DFT results

We ran r2SCAN + T-matrix and Boltzmann transport on a W<sub>In</sub> center in ZB InP (defect charge +1, spin moment 2 μ<sub>B</sub>, phonon-electron scattering not included) (remark: this method missed its lab check on dopants that give free carriers; the defect's scattering is probably a little low; leaves out scattering by the defect's spin or reorientation) and found that its critical defect density n<sub>c</sub> for a 10% loss of lattice thermal conductivity (LTC) at 300 K is 9.5e+18 cm^-3 and its critical defect density n<sub>c</sub> for a 50% loss of lattice thermal conductivity (LTC) at 300 K is 1.3e+20 cm^-3.
When an N atom (in C4H12N2Si; bonded to 2 C and Si, and to Al of the surface) of reacted SiH2(NMe2)2 (split into C4H12N2Si (on Al and Ru) and 2 × H (on Ru)) on clean RuAl(110) (surface coverage 1.00 nm⁻²) is calculated with RPBE ΔSCF on r2SCAN+rVV10 geometries (remark: not checked against measurements; other products may be lower), the core-level N 1s binding-energy shift (relative to N bonded to 2 C and Si in gaseous SiH2(NMe2)2, after adding the adsorbate-free surface's work function) is -0.70 eV.
When the reaction Ru(dmbd)(CO)3 → Ru(dmbd)(CO)2* + CO (Ru(dmbd)(CO)3 = tricarbonyl(2,3-dimethylbutadiene)ruthenium) at a full inhibitor layer of trimethoxy(propyl)silane (bound by Si(nPr)(OMe)3 + H* → SiC5H13O2* + CH4O; 2.8 per nm²), less one molecule per cell, on non-crystalline SiO<sub>2</sub> with 4.1 surface OH groups per square nanometer (A = 1.45 nm² per cell) is calculated with HSE06-D3(BJ)//r2SCAN+rVV10 (remark: not checked against measurements; from a constrained structure, not a true saddle; one patch of a glass that a learned potential made; the products lie above the transition state; the slab has a lower form), the transition-state level, with the zero of energy at the separated reactants is 1.34 eV.
We ran HSE06 on r2SCAN geometries on an O atom (bonded to 2 In and 2 Zn; 2.68 Å from the defect) at an O vacancy holding two H (charge +2; as one H on metal and a hydroxyl; the missing O was bonded to 1 In and 3 Zn; nearest metals In at 2.0 Å, Zn at 2.1 Å, Zn at 2.3 Å, Zn at 2.8 Å and Zn at 3.1 Å) in amorphous multicomponent oxide with In, Ga and Zn cations in a mole ratio of 3:1:1 (remark: such values missed their lab check; a learned potential made the glass) and found that its ¹⁷O quadrupolar coupling constant C_Q is 5.27 MHz.
When one Ar atom in a-SiOₓ (x = 1.75, Si<sub>40</sub>O<sub>70</sub> model) (single-cell bottleneck in a ring containing 7 silicon and 6 oxygen atoms, center-to-nearest-atom distance 2.44 Å in the pristine glass, closest approach 2.71 Å between Ar and O) is calculated with r2SCAN+rVV10 (remark: the glass is a bond-switching model), the jump length across the barrier is 5.3 Å, the maximum net host-atom displacement Δr<sub>max</sub> for the jump is 0.2 Å, the single-jump E<sub>a</sub> from the less stable side (coarser settings) is 0.72 eV and the single-hop migration barrier from the deeper site (coarser settings) is 0.84 eV.
We ran r2SCAN ΔSCF on r2SCAN+rVV10 geometries on an O atom (bonded to H and C) of intact adsorbed acetic acid on adsorbate-free Ru (0001) facet (surface coverage 0.99 nm⁻²) (remark: not checked against measurements) and found that its XPS chemical shift of O 1s vs. O bonded to H and C in the free AcOH molecule, corrected by adding the adsorbate-free surface's work function is -1.91 eV, its initial-state part of the O 1s shift (relative to O bonded to H and C in gaseous AcOH, after adding the adsorbate-free surface's work function) is 1.29 eV and its final-state (screening) part of the O 1s shift (relative to O bonded to H and C in gaseous AcOH, after adding the adsorbate-free surface's work function) is -3.20 eV.
When a free-standing (112) slab of tetragonal (P42/nmc) ZrO<sub>2</sub> with 8 cation layers (hkl for a 3.6 × 3.6 × 5.2 Å cell, adsorbate-free, in-plane cell optimized, areas quoted as cleaved) is calculated with r2SCAN+rVV10 (remark: not checked against measurements; the film left that phase as it relaxed, and what it became depends on the search; the k-mesh can miss a band edge), the VBM depth below the mean vacuum level of the two faces is 6.91 eV, the depth of the conduction band minimum below the vacuum level, averaged over both faces is 2.93 eV and the calculated E<sub>gap</sub> (counting any surface states) is 4.0 eV.
We ran harmonic transition-state theory on RPBE//rev-vdW-DF2 on the reaction Mo((CH3)3CN)(N(CH3)2)* → Mo((CH3)3CN)* + N(CH3)2* on Si-terminated Mo5Si3(110) (remark: the barrier may be too low, as DFT didn't follow the whole path) and found that its base-10 logarithm of the per-site reverse rate constant in s⁻¹ at 300 °C and unit coverages is 5.6.
We ran harmonic transition-state theory on RPBE//rev-vdW-DF2 on the decomposition of surface-bound CH₃N(C)CH₂CNCH to surface-bound CH₃N(C)CH₂CNC and hydrogen adatom on Ni(111) and found that its log10 of the forward rate constant in s⁻¹ at 200 °C is 8.0, its log10 of the forward rate constant in s⁻¹ at 300 °C is 8.9, its log10 of the forward rate constant in s⁻¹ at 400 °C is 9.5 and its base-10 logarithm of the per-site reverse rate constant in s⁻¹ at 300 °C and unit coverages is 7.1.
We ran transition-state theory on r2SCAN+rVV10 on the etch step (*N)2(*NH)Si(OH) + H2O(g) → (*N)2Si(OH)2···*NH2 (H2O adding across the Si-N back bond (to *NH)) on β-Si3N4(0001) with 6.0 OH and 6.0 NH per nm² (1.50 nm² cell) (remark: this method missed its lab check on barriers; the surface is metastable, as it has a lower form) and found that its log10 of the reaction rate per free site in s⁻¹ from the gas phase at 1 Torr and 25 °C is -21.7, its log10 of the reaction rate per free site in s⁻¹ from the gas phase at 1 Torr and 250 °C is -11.6, its log10 of the reaction rate per free site in s⁻¹ from the gas phase at 1 Torr and 600 °C is -6.0, its base-10 logarithm of the first-order rate constant in s⁻¹ for reaction of the adsorbed reactant at 25 °C is -20.8, its base-10 logarithm of the first-order rate constant in s⁻¹ for reaction of the adsorbed reactant at 250 °C is -6.5 and its base-10 logarithm of the first-order rate constant in s⁻¹ for reaction of the adsorbed reactant at 600 °C is 1.0.
When Y_Mo defect in a free-standing 2H-MoS<sub>2</sub> monolayer is calculated with r2SCAN+rVV10 (remark: a lower bound, as the guest's own compounds aren't counted; not checked against measurements), the zero-charge defect formation energy, molybdenum-rich growth conditions, bulk hcp Y as reference phase is 0.93 eV and the zero-charge defect formation energy, sulfur-rich growth conditions, bulk hcp Y as reference phase is -1.85 eV.
When gaseous PCl2(NHMe)⁺ (doublet, cation of: dichloro(methylamino)phosphine) is calculated with ωB97X-D3(BJ), the q<sub>Hirshfeld</sub>(P) is 0.45 e, the Hirshfeld charge q(Cl) per atom is 0.13 e, the Hirshfeld charge on the methylamido ligand is 0.30 e, the Hirshfeld atomic spin population of phosphorus is 0.47, the spin population (Hirshfeld) of each chlorine atom is 0.14 and the Hirshfeld spin population on the methylamido ligand is 0.28.